Simulation summary

Bi4S3Te3, sheet by DFT-PBEsol → cell length a 4.156 Å, lattice parameter b 7.123 Å, average nearest-neighbor distance 2.840 Å, thickness t measured between outermost atomic centres 7.780 Å
orthorhombic hafnium zirconium titanium nitride Hf₂ZrTiN₄ (space group Pmm2), +2% biaxial strain in the (001) plane by DFT-PBE → cell length a 3.248 Å, lattice parameter b 4.583 Å, c 6.271 Å, volumetric mass density 9.822 g cm⁻³, average nearest-neighbor distance 2.238 Å, distance from nitrogen to the closest atom in its first coordination shell 2.201 Å
monoclinic Se (space group C2/m), at 4.5 GPa by DFT-PBEsol → cell length a 6.488 Å, lattice parameter b 3.697 Å, c 5.153 Å, volumetric mass density 6.367 g cm⁻³, average nearest-neighbor distance 2.644 Å, minimum distance from Se to any other atom 2.633 Å [lab value: Se (metallic, P3121) at ambient pressure: density 4.79 g/cm³ (298 K)]
2H-WSe₂, at 1 GPa by PBE+D3(BJ) → cell length a 3.268 Å, c 12.64 Å, volumetric mass density 9.710 g cm⁻³, average nearest-neighbor distance 2.530 Å, distance from selenium to the closest atom in its first coordination shell 2.530 Å, longest Se–neighbour distance in the first coordination sphere 2.530 Å [lab value: WSe2 (2H, P63/mmc) at ambient pressure: a = 3.286 Å; WSe2 (P63/mmc) at ambient pressure: density 9.2 g/cm³]